{"compound": "Cs1 O4 Rb1 Ru1", "space_group": "P21/m, no. 11", "method": "r2SCAN meta-GGA", "electron density of states mass [m_e]": 16, "effective density of conduction states at 300 K [per cm³]": 1.6e+21, "distance to the next conduction band of its spin [eV]": 0.01, "hole density of states mass [m_e]": 23, "effective density of valence states at 300 K [per cm³]": 2.8e+21, "distance to the next valence band of its spin [eV]": 0.00}
{"compound": "Na3 O6 Sr2 Tc1", "space_group": "C2/m, no. 12", "method": "r2SCAN meta-GGA", "electron density of states mass [m_e]": 18, "effective density of conduction states at 300 K [per cm³]": 1.9e+21, "distance to the next conduction band of its spin [eV]": 0.75, "hole mass [m_e]": 40, "hole density of states mass [m_e]": 25, "effective density of valence states at 300 K [per cm³]": 3.2e+21}
{"compound": "Ba1 Co1 O6 Ru1", "space_group": "P312, no. 149", "method": "r²SCAN+U", "electron density of states mass [m_e]": 3.1, "effective density of conduction states at 300 K [per cm³]": 1.4e+20, "distance to the next conduction band of its spin [eV]": 0.00, "hole mass [m_e]": 2.2, "hole density of states mass [m_e]": 3.3, "effective density of valence states at 300 K [per cm³]": 1.5e+20}
{"compound": "Ca2Te2O7", "space_group": "Cm", "method": "r2SCAN meta-GGA", "electron density of states mass [m_e]": 2.2, "effective density of conduction states at 300 K [per cm³]": 8.3e+19, "distance to the next conduction band [eV]": 1.37, "hole mass [m_e]": 3.7, "hole density of states mass [m_e]": 5.5, "effective density of valence states at 300 K [per cm³]": 3.3e+20}
{"compound": "La3 S8 Tl4 Y1", "space_group": "R-3m, no. 166", "method": "r²SCAN+rVV10", "electron density of states mass [m_e]": 1.4, "effective density of conduction states at 300 K [per cm³]": 4.2e+19, "distance to the next conduction band [eV]": 0.07, "hole mass [m_e]": 0.43, "hole density of states mass [m_e]": 0.45, "effective density of valence states at 300 K [per cm³]": 7.5e+18}
{"compound": "Cl6 Cu1 K2 Li1", "space_group": "P21/c, no. 14", "method": "r²SCAN+rVV10", "electron density of states mass [m_e]": 12, "effective density of conduction states at 300 K [per cm³]": 1e+21, "distance to the next conduction band [eV]": 0.00, "hole mass [m_e]": 3.0, "hole density of states mass [m_e]": 2.9, "effective density of valence states at 300 K [per cm³]": 1.3e+20}
{"compound": "silica", "space_group": "I4/mcm, no. 140", "method": "r2SCAN meta-GGA", "electron density of states mass [m_e]": 0.62, "effective density of conduction states at 300 K [per cm³]": 1.2e+19, "distance to the next conduction band [eV]": 2.50, "hole mass [m_e]": 2.7, "hole density of states mass [m_e]": 4.9, "effective density of valence states at 300 K [per cm³]": 2.7e+20}
{"compound": "Li2 Mg1 Si1", "space_group": "P-43m, no. 215", "method": "r2SCAN meta-GGA", "electron density of states mass [m_e]": 1.5, "effective density of conduction states at 300 K [per cm³]": 4.5e+19, "distance to the next conduction band [eV]": 0.00, "hole mass [m_e]": 0.28, "hole density of states mass [m_e]": 2.0, "effective density of valence states at 300 K [per cm³]": 7.1e+19}
{"compound": "Al1 Mg1 O5 P1", "space_group": "P21/c, no. 14", "method": "r2SCAN meta-GGA", "electron density of states mass [m_e]": 0.49, "effective density of conduction states at 300 K [per cm³]": 8.6e+18, "distance to the next conduction band [eV]": 1.43, "hole mass [m_e]": 5.3, "hole density of states mass [m_e]": 6.7, "effective density of valence states at 300 K [per cm³]": 4.3e+20}
{"compound": "O8 P2 Rb1 Ta1", "space_group": "P-3, no. 147", "method": "r2SCAN meta-GGA", "electron density of states mass [m_e]": 12, "effective density of conduction states at 300 K [per cm³]": 1e+21, "distance to the next conduction band [eV]": 0.06, "hole mass [m_e]": 5.2, "hole density of states mass [m_e]": 8.8, "effective density of valence states at 300 K [per cm³]": 6.5e+20}
{"compound": "Ni1 O6 Se2", "space_group": "P21/c, no. 14", "method": "r²SCAN+U", "electron density of states mass [m_e]": 3.8, "effective density of conduction states at 300 K [per cm³]": 1.9e+20, "distance to the next conduction band [eV]": 0.00, "hole mass [m_e]": 2.9, "hole density of states mass [m_e]": 4.7, "effective density of valence states at 300 K [per cm³]": 2.5e+20}
{"compound": "Mg1 O6 Se2 Tl2", "space_group": "R-3m, no. 166", "method": "r2SCAN meta-GGA", "electron density of states mass [m_e]": 7.8, "effective density of conduction states at 300 K [per cm³]": 5.4e+20, "distance to the next conduction band [eV]": 0.05, "hole mass [m_e]": 1.4, "hole density of states mass [m_e]": 1.7, "effective density of valence states at 300 K [per cm³]": 5.7e+19}
{"compound": "C10H12Cl4CoN2", "space_group": "P-1, no. 2", "method": "r²SCAN+rVV10", "electron density of states mass [m_e]": 7.1, "effective density of conduction states at 300 K [per cm³]": 4.7e+20, "distance to the next conduction band of its spin [eV]": 0.03, "distance to the conduction bottom of the other spin [eV]": 0.01, "hole density of states mass [m_e]": 17, "effective density of valence states at 300 K [per cm³]": 1.7e+21}
{"compound": "Fr1 N2 Ta1", "space_group": "I-42d, no. 122", "method": "r2SCAN meta-GGA", "electron density of states mass [m_e]": 0.74, "effective density of conduction states at 300 K [per cm³]": 1.6e+19, "distance to the next conduction band [eV]": 0.00, "hole mass [m_e]": 0.59, "hole density of states mass [m_e]": 4.4, "effective density of valence states at 300 K [per cm³]": 2.3e+20}
{"compound": "NaCd2CrF8", "space_group": "Cmmm", "method": "r²SCAN+U", "electron density of states mass [m_e]": 1.1, "effective density of conduction states at 300 K [per cm³]": 2.9e+19, "distance to the next conduction band of its spin [eV]": 0.72, "distance to the conduction bottom of the other spin [eV]": 0.31, "hole mass [m_e]": 27, "hole density of states mass [m_e]": 17}
{"compound": "C12H14FeN4O6", "space_group": "P-1", "method": "r²SCAN+rVV10", "electron density of states mass [m_e]": 1.7, "effective density of conduction states at 300 K [per cm³]": 5.7e+19, "distance to the next conduction band of its spin [eV]": 0.23, "hole density of states mass [m_e]": 19, "effective density of valence states at 300 K [per cm³]": 2.1e+21, "distance to the next valence band of its spin [eV]": 1.02}
{"compound": "Ba2 Be1 P2", "space_group": "Ibam, no. 72", "method": "r²SCAN+rVV10", "electron density of states mass [m_e]": 0.47, "effective density of conduction states at 300 K [per cm³]": 8e+18, "distance to the next conduction band [eV]": 0.21, "hole mass [m_e]": 0.54, "hole density of states mass [m_e]": 2.9, "effective density of valence states at 300 K [per cm³]": 1.3e+20}
{"compound": "Fr2 Np3 O14 Te2", "space_group": "P-1, no. 2", "method": "r2SCAN meta-GGA", "electron density of states mass [m_e]": 11, "effective density of conduction states at 300 K [per cm³]": 9.8e+20, "distance to the next conduction band of its spin [eV]": 0.00, "hole density of states mass [m_e]": 20, "effective density of valence states at 300 K [per cm³]": 2.3e+21, "distance to the next valence band of its spin [eV]": 0.10}
{"compound": "Mg1 O20 Ti11", "space_group": "Cm, no. 8", "method": "r²SCAN+U", "electron density of states mass [m_e]": 6.2, "effective density of conduction states at 300 K [per cm³]": 3.9e+20, "distance to the next conduction band of its spin [eV]": 0.02, "hole mass [m_e]": 8.4, "hole density of states mass [m_e]": 10, "effective density of valence states at 300 K [per cm³]": 8e+20}
{"compound": "C6H16Cl2N2O3", "space_group": "P21, no. 4", "method": "r²SCAN+rVV10", "electron density of states mass [m_e]": 10, "effective density of conduction states at 300 K [per cm³]": 8e+20, "distance to the next conduction band [eV]": 0.00, "hole mass [m_e]": 11, "hole density of states mass [m_e]": 8.0, "effective density of valence states at 300 K [per cm³]": 5.6e+20}
{"compound": "Ho1 I3 O9", "space_group": "P21/c, no. 14", "method": "r2SCAN meta-GGA", "electron density of states mass [m_e]": 2.2, "effective density of conduction states at 300 K [per cm³]": 8.2e+19, "distance to the next conduction band [eV]": 0.00, "hole mass [m_e]": 6.4, "hole density of states mass [m_e]": 5.2, "effective density of valence states at 300 K [per cm³]": 3e+20}
{"compound": "Ag1 Br6 K1 Mo1", "space_group": "C2/c, no. 15", "method": "r²SCAN+U+rVV10", "electron density of states mass [m_e]": 6.4, "effective density of conduction states at 300 K [per cm³]": 4e+20, "distance to the next conduction band of its spin [eV]": 0.00, "hole mass [m_e]": 11, "hole density of states mass [m_e]": 9.5, "effective density of valence states at 300 K [per cm³]": 7.4e+20}
{"compound": "Fe3 S4 Tl2", "space_group": "Ibam, no. 72", "method": "r2SCAN meta-GGA", "electron density of states mass [m_e]": 3.8, "effective density of conduction states at 300 K [per cm³]": 1.9e+20, "distance to the next conduction band of its spin [eV]": 0.07, "hole mass [m_e]": 5.9, "hole density of states mass [m_e]": 5.3, "effective density of valence states at 300 K [per cm³]": 3e+20}
{"compound": "Cu(NO3)2", "space_group": "Pmn21", "method": "r2SCAN meta-GGA", "electron density of states mass [m_e]": 11, "effective density of conduction states at 300 K [per cm³]": 9.1e+20, "distance to the next conduction band of its spin [eV]": 0.00, "hole mass [m_e]": 3.4, "hole density of states mass [m_e]": 3.2, "effective density of valence states at 300 K [per cm³]": 1.5e+20}